Calculated properties

Compound, Case, Functional, Remark, Reaction energy of the ligand's uptake [eV]
HfF4(100) slab, "reaction Hf* + THF(g) → Hf(THF)* at a top Hf atom (originally bonded to 6 F), 1.52 nm² cell", ωB97M-V//r2SCAN+rVV10, not checked against measurements, -1.80
sixfold-coordinated site on ScF3(100), "reaction ScCl2* + F* + SiCl4(g) → ScCl3* + SiFCl3(g) at a top Sc atom (originally bonded to 6 F), 1.62 nm² cell", r2SCAN+rVV10, not checked against measurements; a state may be metastable, 0.06
bare a-HfO2, "reaction Hf* + HCOOH(g) → Hf(HCOO)* + H* (on O) at a top Hf atom (originally bonded to 5 O), 1.19 nm² cell", r2SCAN+rVV10, not checked against measurements; one patch of a glass that a learned potential made, -2.89
bare (010) surface of β-Ga2O3, "reaction GaCl3(NH3)* + NH3(g) → GaCl3(NH3)2* at a top Ga atom (originally bonded to 3 O), 1.37 nm² cell", r2SCAN+rVV10, "not checked against measurements; a state may be metastable; the surface is metastable, as it has a lower form", -1.06